First-principles data

KCrCl2F (P4/mmm) was studied in r2SCAN+U, where its ratio of absorption cross-section to particle volume for a small sphere suspended in water at wavelengths of 400 to 700 nm equals 5.4 μm²/μm³ and its ratio of absorption cross-section to particle volume for a small sphere suspended in water at wavelengths of 700 to 1350 nm equals 0.78 μm²/μm³.

Within r2SCAN, Sc2CoAuGa4 (Amm2) is found to have a ratio of absorption cross-section to particle volume for a small sphere suspended in water at wavelengths of 400 to 700 nm of 13 μm²/μm³ and a ratio of absorption cross-section to particle volume for a small sphere suspended in water at wavelengths of 700 to 1350 nm of 4.9 μm²/μm³.

Ti2MoTc3 (P4/mmm) was studied in r2SCAN, where its ratio of absorption cross-section to particle volume for a small sphere suspended in water at wavelengths of 400 to 700 nm equals 8.1 μm²/μm³ and its ratio of absorption cross-section to particle volume for a small sphere suspended in water at wavelengths of 700 to 1350 nm equals 3.0 μm²/μm³.

Within r2SCAN, CoAgZn2 (P4/mmm) is found to have a ratio of absorption cross-section to particle volume for a small sphere suspended in water at wavelengths of 400 to 700 nm of 19 μm²/μm³ and a ratio of absorption cross-section to particle volume for a small sphere suspended in water at wavelengths of 700 to 1350 nm of 4.3 μm²/μm³.

Within r2SCAN, Sc3HfGeSi7 (Pmm2) is found to have a ratio of absorption cross-section to particle volume for a small sphere suspended in water at wavelengths of 400 to 700 nm of 13 μm²/μm³ and a ratio of absorption cross-section to particle volume for a small sphere suspended in water at wavelengths of 700 to 1350 nm of 5.2 μm²/μm³.

AcAgHg (P-6m2) was studied in r2SCAN, where its ratio of absorption cross-section to particle volume for a small sphere suspended in water at wavelengths of 400 to 700 nm equals 30 μm²/μm³ and its ratio of absorption cross-section to particle volume for a small sphere suspended in water at wavelengths of 700 to 1350 nm equals 4.3 μm²/μm³.

Fe5Ga2Al (I4/mmm) was studied in r2SCAN, where its ratio of absorption cross-section to particle volume for a small sphere suspended in water at wavelengths of 400 to 700 nm equals 17 μm²/μm³ and its ratio of absorption cross-section to particle volume for a small sphere suspended in water at wavelengths of 700 to 1350 nm equals 7.2 μm²/μm³.

Within r2SCAN, Pt3Ga7 (Im-3m) is found to have a ratio of absorption cross-section to particle volume for a small sphere suspended in water at wavelengths of 400 to 700 nm of 14 μm²/μm³ and a ratio of absorption cross-section to particle volume for a small sphere suspended in water at wavelengths of 700 to 1350 nm of 5.4 μm²/μm³.

Within r2SCAN, Y3RhPt2ZnIn2 (Amm2) is found to have a ratio of absorption cross-section to particle volume for a small sphere suspended in water at wavelengths of 400 to 700 nm of 17 μm²/μm³ and a ratio of absorption cross-section to particle volume for a small sphere suspended in water at wavelengths of 700 to 1350 nm of 7.2 μm²/μm³.

Within r2SCAN, Mo4Rh3Ir2 (C2/m) is found to have a ratio of absorption cross-section to particle volume for a small sphere suspended in water at wavelengths of 400 to 700 nm of 7.3 μm²/μm³ and a ratio of absorption cross-section to particle volume for a small sphere suspended in water at wavelengths of 700 to 1350 nm of 2.5 μm²/μm³.

Within r2SCAN, Nb4Ru4Ir (I4/mmm) is found to have a ratio of absorption cross-section to particle volume for a small sphere suspended in water at wavelengths of 400 to 700 nm of 7.9 μm²/μm³ and a ratio of absorption cross-section to particle volume for a small sphere suspended in water at wavelengths of 700 to 1350 nm of 3.1 μm²/μm³.

Within r2SCAN, Cu3Ag (C2/m) is found to have a ratio of absorption cross-section to particle volume for a small sphere suspended in water at wavelengths of 400 to 700 nm of 31 μm²/μm³ and a ratio of absorption cross-section to particle volume for a small sphere suspended in water at wavelengths of 700 to 1350 nm of 0.86 μm²/μm³.

LaPtAs (P63/mmc) was studied in r2SCAN, where its ratio of absorption cross-section to particle volume for a small sphere suspended in water at wavelengths of 400 to 700 nm equals 12 μm²/μm³ and its ratio of absorption cross-section to particle volume for a small sphere suspended in water at wavelengths of 700 to 1350 nm equals 3.7 μm²/μm³.

Within r2SCAN, BaNi2Al (Pmmn) is found to have a ratio of absorption cross-section to particle volume for a small sphere suspended in water at wavelengths of 400 to 700 nm of 21 μm²/μm³ and a ratio of absorption cross-section to particle volume for a small sphere suspended in water at wavelengths of 700 to 1350 nm of 5.5 μm²/μm³.

Within r2SCAN, B2 AuZn (Pm-3m) is found to have a ratio of absorption cross-section to particle volume for a small sphere suspended in water at wavelengths of 400 to 700 nm of 15 μm²/μm³ and a ratio of absorption cross-section to particle volume for a small sphere suspended in water at wavelengths of 700 to 1350 nm of 1.3 μm²/μm³.

Ca2ZnGa2 (C2/m) was studied in r2SCAN, where its ratio of absorption cross-section to particle volume for a small sphere suspended in water at wavelengths of 400 to 700 nm equals 21 μm²/μm³ and its ratio of absorption cross-section to particle volume for a small sphere suspended in water at wavelengths of 700 to 1350 nm equals 6.1 μm²/μm³.

Within r2SCAN, CaPd6Zn5 (Cmmm) is found to have a ratio of absorption cross-section to particle volume for a small sphere suspended in water at wavelengths of 400 to 700 nm of 24 μm²/μm³ and a ratio of absorption cross-section to particle volume for a small sphere suspended in water at wavelengths of 700 to 1350 nm of 4.6 μm²/μm³.

Within r2SCAN+rVV10, BaYb2Sb2 (P-3m1) is found to have a ratio of absorption cross-section to particle volume for a small sphere suspended in water at wavelengths of 400 to 700 nm of 6.5 μm²/μm³ and a ratio of absorption cross-section to particle volume for a small sphere suspended in water at wavelengths of 700 to 1350 nm of 3.2 μm²/μm³.

Within r2SCAN, ScHfAg (Cmcm) is found to have a ratio of absorption cross-section to particle volume for a small sphere suspended in water at wavelengths of 400 to 700 nm of 16 μm²/μm³ and a ratio of absorption cross-section to particle volume for a small sphere suspended in water at wavelengths of 700 to 1350 nm of 5.9 μm²/μm³.

Within r2SCAN, MnAu3 (P4/mmm) is found to have a ratio of absorption cross-section to particle volume for a small sphere suspended in water at wavelengths of 400 to 700 nm of 21 μm²/μm³ and a ratio of absorption cross-section to particle volume for a small sphere suspended in water at wavelengths of 700 to 1350 nm of 4.4 μm²/μm³.

Within r2SCAN, Y2ZrRh2 (Immm) is found to have a ratio of absorption cross-section to particle volume for a small sphere suspended in water at wavelengths of 400 to 700 nm of 15 μm²/μm³ and a ratio of absorption cross-section to particle volume for a small sphere suspended in water at wavelengths of 700 to 1350 nm of 5.1 μm²/μm³.

Y3Mg3RhGa2 (P-62m) was studied in r2SCAN, where its ratio of absorption cross-section to particle volume for a small sphere suspended in water at wavelengths of 400 to 700 nm equals 22 μm²/μm³ and its ratio of absorption cross-section to particle volume for a small sphere suspended in water at wavelengths of 700 to 1350 nm equals 6.6 μm²/μm³.

Within r2SCAN, AgZnIn4 (P4/mmm) is found to have a ratio of absorption cross-section to particle volume for a small sphere suspended in water at wavelengths of 400 to 700 nm of 8.1 μm²/μm³ and a ratio of absorption cross-section to particle volume for a small sphere suspended in water at wavelengths of 700 to 1350 nm of 2.1 μm²/μm³.

Within r2SCAN, Y5RhSe4 (I4/mmm) is found to have a ratio of absorption cross-section to particle volume for a small sphere suspended in water at wavelengths of 400 to 700 nm of 20 μm²/μm³ and a ratio of absorption cross-section to particle volume for a small sphere suspended in water at wavelengths of 700 to 1350 nm of 15 μm²/μm³.

Within r2SCAN+rVV10, Nb2Se3 (C2/m) is found to have a ratio of absorption cross-section to particle volume for a small sphere suspended in water at wavelengths of 400 to 700 nm of 11 μm²/μm³ and a ratio of absorption cross-section to particle volume for a small sphere suspended in water at wavelengths of 700 to 1350 nm of 4.9 μm²/μm³.

Bi2CoPd3O8 (P-1) was studied in r2SCAN+U, where its ratio of absorption cross-section to particle volume for a small sphere suspended in water at wavelengths of 400 to 700 nm equals 7.0 μm²/μm³ and its ratio of absorption cross-section to particle volume for a small sphere suspended in water at wavelengths of 700 to 1350 nm equals 7.8 μm²/μm³.

Within r2SCAN, Ir5In3 (Cmmm) is found to have a ratio of absorption cross-section to particle volume for a small sphere suspended in water at wavelengths of 400 to 700 nm of 15 μm²/μm³ and a ratio of absorption cross-section to particle volume for a small sphere suspended in water at wavelengths of 700 to 1350 nm of 3.9 μm²/μm³.

Within r2SCAN, Zn13In (Fm-3c) is found to have a ratio of absorption cross-section to particle volume for a small sphere suspended in water at wavelengths of 400 to 700 nm of 5.5 μm²/μm³ and a ratio of absorption cross-section to particle volume for a small sphere suspended in water at wavelengths of 700 to 1350 nm of 1.4 μm²/μm³.

HfTiCu (I4mm) was studied in r2SCAN, where its ratio of absorption cross-section to particle volume for a small sphere suspended in water at wavelengths of 400 to 700 nm equals 13 μm²/μm³ and its ratio of absorption cross-section to particle volume for a small sphere suspended in water at wavelengths of 700 to 1350 nm equals 4.6 μm²/μm³.

body-centered cubic Mo was studied in r2SCAN, where its ratio of absorption cross-section to particle volume for a small sphere suspended in water at wavelengths of 400 to 700 nm equals 8.7 μm²/μm³ and its ratio of absorption cross-section to particle volume for a small sphere suspended in water at wavelengths of 700 to 1350 nm equals 4.6 μm²/μm³.

Ru2RhPt (Pmma) was studied in r2SCAN, where its ratio of absorption cross-section to particle volume for a small sphere suspended in water at wavelengths of 400 to 700 nm equals 6.5 μm²/μm³ and its ratio of absorption cross-section to particle volume for a small sphere suspended in water at wavelengths of 700 to 1350 nm equals 1.4 μm²/μm³.

Within r2SCAN, Sr2CaAl2Ge2 (Immm) is found to have a ratio of absorption cross-section to particle volume for a small sphere suspended in water at wavelengths of 400 to 700 nm of 12 μm²/μm³ and a ratio of absorption cross-section to particle volume for a small sphere suspended in water at wavelengths of 700 to 1350 nm of 3.5 μm²/μm³.